Calculated properties

| Crystal | Space group | System | lab value | Method | Remark | Result |
|---|---|---|---|---|---|---|
| Nd2Ni4GeP3 | No. 99 | (1 0 3) face | - | DFT (r2SCAN) | - | r2SCAN energy change on adsorption of CH4 without dissociation -0.19 eV |
| BaY2Au3Si3 | No. 187 | (10-13) face | - | DFT-PBE | - | γ_surf 0.92 J m⁻² |
| YVSi | No. 129 | - | - | DFT (r2SCAN) | - | formation energy from the elements -0.63 eV/atom |
| CsAc2Te3 | P-3m1 | (0001) surface | - | DFT (r2SCAN) | - | electron work function 1.11 eV |
| Rh3Ge7 | No. 229 | - | - | DFT (r2SCAN) | - | calculated band-gap energy 0.00 eV |
| NiBe4Al | No. 216 | H_{i} center | - | BEEF-vdW | - | binding energy for single-H insertion -1.53 eV; relaxation volume of one H interstitial 4.2 Å^3; change in total magnetization of the cell upon insertion of one H atom 0.00 μ_B |
| LiCN (lithium cyanide) | No. 62 | - | - | hybrid DFT (HSE06) | - | calculated band-gap energy 6.82 eV |
| Na3NO4 (trisodium orthonitrate) | No. 114 | - | - | DFT (r2SCAN) | - | mean atomic volume 10.9 Å^3/atom |
| MgZnO2 | P3121 | - | - | r2SCAN+rVV10 | no self-trapped carrier was found | self-trapping energy EST of a hole 0.00 eV |
| Si: silicon with 1 Pt and 1 H added, structure 165c1f | - | - | - | Our DFT code (PBEsol) | - | E_rel (start = 0) 0.16 eV |
| Mg3Si2O5(OH)4 | No. 157 | - | density 2.53 g/cm³ (lizardite) | DFT (r2SCAN) | - | density 2.58 g/cm^3; E_hull (compound itself excluded from the hull) -10 meV atom⁻¹; cohesive energy per atom 5.17 eV/atom |
| Hf2Ag | I4/mmm | (001) surface, another cut | - | r2SCAN+rVV10 | - | γ_surf 1.75 J m⁻² |
| CaScGe2 | No. 11 | (1 0 0) face | - | DFT (r2SCAN) | - | γ_surf 1.06 J m⁻² |
| ATO-structured SiO2 (number of NH bridges = 8) | - | - | - | Our DFT code (PBE-D3) | - | optical refractive index 1.548; ε_static 4.20; density 2.03 g/cm^3 |
| AlSb, doped with 10^18.9 cm⁻³ Zn, grown at 525 °C with anion share 0.5 and 10^−2.5 bar of hydrogen | - | - | - | HSE (33% exact exchange) defect energies in mass action | - | log₁₀ of the hole density in cm⁻³ 18.90; log10 of the compensating charge concentration in cm⁻³ 13.86; base-10 logarithm of the equilibrium solubility in cm⁻³ 19.44; thermodynamic supersaturation -0.177 eV |
| Ru: the Ru(0001) surface with 3 N and 2 H added, structure eebe3c | - | - | - | DFT (r2SCAN) | - | E_rel (start = 0) -1.43 eV |
| bismoclite (bismuthyl chloride) | - | (0 0 1) face | - | HSE06, with the vacuum from r2SCAN+rVV10 | - | ionisation potential at the HSE06 level 8.05 eV; EA (HSE06, most stable surface) 4.44 eV |
| Li6Sr3Ta2O11 | Pmma | - | - | G0W0 from r2SCAN | - | minimum direct band gap Eg (G0W0 on r2SCAN) 6.87 eV; minimum direct gap minus fundamental gap from G0W0 on top of r2SCAN 0.13 eV |
| H2P–Si(O)(O)–Si–H dimers at +0.5% strain | - | - | - | DFT-PBE | - | strain and steric energy 0.91 eV per dimer; ionisation energy 4.54 eV |
| beryllium-doped GaP with a dopant concentration of 10^17.1 cm⁻³, grown at 1000 °C and anion share 0.69 | - | - | - | Our DFT code (r2SCAN) | - | log₁₀ of the hole density in cm⁻³ 17.07; log10 of the compensating charge concentration in cm⁻³ 13.23; thermodynamic supersaturation -1.22 eV |
| ZnTe–MgTe alloy (5% MgTe) doped with P to 10^18 cm⁻³, grown at 500 °C, anion share 0.4 and a hydrogen partial pressure of 10^−1 bar, with a post-growth anneal at 450 °C | - | - | - | VASP (PBEsol) | - | log₁₀ of the hole density in cm⁻³ 17.84; thermodynamic supersaturation -0.368 eV |
| Cs2Nb2O5S | No. 2 | - | - | r2SCAN+rVV10 | - | formation energy from the elements -2.54 eV/atom |
| LaIr4B4 | No. 86 | - | - | DFT (r2SCAN) | - | net magnetic moment μ 0.00 μB per atom |
| ZrIrZn | No. 62 | - | - | DFT-PBEsol | - | density 11.55 g/cm^3; Fermi-level density of states 0.44 per eV per atom |
| K2ZnO2 | No. 72 | - | - | DFT (r2SCAN) | - | high-frequency dielectric constant ε∞ (r2SCAN) 3.07 |
| CaMgSn2O6 | No. 146 | (11-20) face, against: InP | - | band alignment (HSE06, as a correction to r2SCAN+rVV10) | - | ΔEc relative to InP (HSE06) -0.16 eV; hole barrier height Φh from InP (HSE06) 2.78 eV; HSE06 limiting barrier height for carriers from InP -0.16 eV |
| DyCo2NiB2 | No. 65 | - | - | DFT (r2SCAN) | - | mean atomic volume 10.8 Å^3/atom |
| TlLaTeSe | No. 156 | - | - | hybrid DFT (HSE06) | - | calculated direct band gap 2.13 eV |
| HgSb2O6 | No. 162 | - | - | r2SCAN+rVV10 | - | net magnetic moment μ 0.00 μB per atom |
| La5Tl3 | P63/mcm | - | - | DFT-PBE | - | net magnetic moment μ 0.00 μB per atom |
| CaYOF3 | No. 160 | - | - | DFT (r2SCAN) | - | density 4.25 g/cm^3; E_hull (compound itself excluded from the hull) 36 meV atom⁻¹; cohesive energy per atom 6.14 eV/atom |
| Y3Si5 on Si, La first, 2/3 Ga in plane 1, doped to 3 × 10²⁰ cm⁻³ | - | - | - | DFT-PBEsol | - | separation work 2.46 J m⁻²; EF depth into the slab bands 0.00 eV |